Computed values

Q: What does EAM (force field) give for PdCu<sub>4</sub>Au<sub>2</sub> (space group P-4m2)?
A: The formation energy referenced to the P4/mmm phases of PdAu<sub>6</sub> and PdCu<sub>6</sub> is -76.34 meV per atom.

Task: estimate the GAM result for the (110) surface of Co2PdAl3 (space group P4/mmm) (7.9 Å film).
Answer: net magnetization 0.22 μB/atom